We ran r2SCAN+D4 on RhSCl (P-3m1) and found that its E_form is -0.8 eV atom⁻¹.
When MnBrCl (No. 18) is calculated with r2SCAN+U+rVV10, the E_form is -1.4 eV atom⁻¹.
We ran r²SCAN on GaCr₄VSi₂ (No. 140) and found that its E_form is -0.2 eV atom⁻¹.
When Ca5PdCd2 (Fmmm) is calculated with r²SCAN, the E_form is -0.4 eV atom⁻¹.
When Mg₄YCa₃ (No. 229) (treated as non-magnetic) is calculated with PBE, the E_form is -0.1 eV atom⁻¹.
When Lu₃K₂CsO₆ (No. 12) is calculated with HSE06, the E_form is -2.7 eV atom⁻¹.
When TiNaOF₃ (No. 9) is calculated with r²SCAN, the E_form is -3.4 eV atom⁻¹.
We ran r²SCAN on ScPdSn (P-62m) and found that its E_form is -0.9 eV atom⁻¹.
When LuLiO₂ (No. 141) is calculated with HSEsol, the E_form is -3.1 eV atom⁻¹.
When PtGaI5Cl2 (P-1) is calculated with r2SCAN+D4, the E_form is -0.5 eV atom⁻¹.
When CuSiO3 (Pnma) is calculated with r²SCAN, the E_form is -2.0 eV atom⁻¹.
We ran r2SCAN+rVV10 on distrontium silicate (No. 139) and found that its E_form is -3.1 eV atom⁻¹. As measured, Sr2SiO4 (phase not stated) has a formation enthalpy of -2304.5 kJ/mol (298 K).
When K4Th3O8 (R-3m) is calculated with PBE, the E_form is -2.7 eV atom⁻¹.
We ran r²SCAN on CoCaSi₃ (No. 65) and found that its E_form is -0.4 eV atom⁻¹.
When Th₂KSe₆ (No. 71) (treated as non-magnetic) is calculated with r²SCAN, the E_form is -1.7 eV atom⁻¹.
We ran r2SCAN+U on WVBa₂O₆ (No. 123) and found that its E_form is -2.8 eV atom⁻¹.